First-principles data

rev-vdW-DF2 run on Nd2BC in C2/m (remark: 4f moments left out) finished: total magnetic moment per atom = 0.0 μB/atom
r²SCAN run on WTe3O12 in P-1 finished: total magnetic moment per atom = 0.0 μB/atom
r²SCAN run on A15 Mo3Ge finished: total magnetic moment per atom = 0.0 μB/atom
r²SCAN run on Sr5Ir6O18 in Im-3 finished: total magnetic moment per atom = 0.0 μB/atom
r²SCAN+rVV10 run on HfTi4Te10 in P-3m1 finished: total magnetic moment per atom = 0.0 μB/atom
r²SCAN+rVV10 run on In3AsP2 in Imm2 finished: total magnetic moment per atom = 0.0 μB/atom
r²SCAN+U run on GdCuO3 in R-3c finished: total magnetic moment per atom = 0.0 μB/atom
r²SCAN run on Zr8Sn4CN3 in P-3m1 finished: total magnetic moment per atom = 0.0 μB/atom